First-principles data

HSE06-D3(BJ)//r2SCAN+rVV10 run on bilayer-stepped 4H-SiC(000-1):H surface, reaction AlCH3(g) + H* → AlH(CH3)* (insertion in a surface bond) at a surface Si atom at a step's edge, surface supercell of 2.62 nm² (remark: not checked against measurements) finished: adsorption energy before reaction (negative if bound) = -0.66 eV, reaction energy (from the separated reactants to the product) = -1.38 eV
rev-vdW-DF2//r2SCAN+rVV10 run on fluorinated (010)-oriented beta-phase Ga2O3, fluorine areal density 11.6×10¹⁴ cm⁻², ligand transfer F* + AlCl(CH3)2 → CH3* + AlFCl(CH3), which hands CH3 to a top Ga atom (originally bonded to 3 F and 2 O), cell area 1.37 nm² (remark: not checked against measurements; the surface is metastable, as it has a lower form) finished: adsorption energy before reaction (negative if bound) = -1.78 eV, reaction energy (from the separated reactants to the separated products) = -1.17 eV, reaction energy (from the separated reactants to the adsorbed products, before desorption) = -2.45 eV, desorption energy of the gaseous product = 1.28 eV
rev-vdW-DF2//r2SCAN+rVV10 run on F-covered Si(111) with one adatom bound to each topmost Si, etch step (*Si)SiF3 + H2O(g) → *SiH + SiF3(OH)(g) (H2O breaking the last Si-Si back bond; once the site has reacted with 2 F2), in-plane cell area of 1.15 nm² (remark: not checked against measurements; an adsorbed atom starts beneath the surface) finished: adsorption energy before reaction (negative if bound) = -0.37 eV
HSE06-D3(BJ)//r2SCAN+rVV10 run on HfF4(100) plus one HfF4 unit, ligand transfer F* + SiCl4 → Cl* + SiFCl3, which hands Cl to the added Hf atom (originally bonded to 6 F), cell area 1.52 nm² (remark: not checked against measurements) finished: adsorption energy before reaction (negative if bound) = -0.56 eV, reaction energy (from the separated reactants to the separated products) = -0.09 eV, reaction energy (from the separated reactants to the adsorbed products, before desorption) = -0.75 eV, desorption energy of the gaseous product = 0.65 eV, reaction energy (from the separated reactants to the separated products, in the surface's lowest form found) = -0.26 eV
HSE06-D3(BJ)//r2SCAN+rVV10 with a ωB97M-V cluster correction run on Ge(111), with one H on each top Ge atom, etch step (*Ge)3GeH + HBr(g) → (*Ge)2GeHBr + *GeH (HBr breaking the Ge-Ge back bond), 1.25 nm² cell (remark: not checked against measurements) finished: adsorption energy before reaction (negative if bound) = -0.15 eV, reaction energy (from the separated reactants to the product) = 0.17 eV
ωB97M-V//r2SCAN+rVV10 run on α-cristobalite SiO2(101) with 4.9 Q3 silanols (single Si-OH) per nm², reaction O-HfCl(OH)2* + H2O → O-Hf(OH)3* + HCl (co-reactant's ligand exchange; following O-H* + HfCl4 → O-HfCl3* + HCl and then O-HfCl3* + H2O → O-HfCl2(OH)* + HCl and then O-HfCl2(OH)* + H2O → O-HfCl(OH)2* + HCl; the grafted Hf is bonded to one O and one OH of the surface), surface supercell of 1.63 nm² (remark: not checked against measurements) finished: adsorption energy before reaction (negative if bound) = -0.80 eV, reaction energy (from the separated reactants to the separated products) = 0.38 eV, reaction energy (from the separated reactants to the adsorbed products, before desorption) = 0.07 eV, desorption energy of the gaseous product = 0.31 eV
HSE06-D3(BJ)//r2SCAN+rVV10 run on Si0.5Ge0.5(100)-(2×1) with one F per dimer atom, etch step (*Ge)2GeF2 + F2(g) → (*Ge)GeF3 + *GeF (F2 breaking the Ge-Ge back bond; once the site has reacted with 1 F2), cell area 1.22 nm² (remark: not checked against measurements; one random arrangement of the alloy) finished: adsorption energy before reaction (negative if bound) = 0.01 eV, reaction energy (from the separated reactants to the product) = -5.75 eV, reaction energy (from the separated reactants to the product, at the best site found) = -5.89 eV
rev-vdW-DF2//r2SCAN+rVV10 run on GaAs (110) surface, otherwise clean, reaction AsH3(g) + CH3* → AsH2* + CH4(g) (exchange with a surface group; the molecule's H atom bonds to the surface group's C atom, and the rest of the molecule stays on the surface) at a surface Ga atom, neighbouring As site occupied by H, cell area 1.35 nm² (remark: not checked against measurements) finished: adsorption energy before reaction (negative if bound) = -0.56 eV, reaction energy (from the separated reactants to the separated products) = -0.61 eV, reaction energy (from the separated reactants to the adsorbed products, before desorption) = -0.76 eV, desorption energy of the gaseous product = 0.15 eV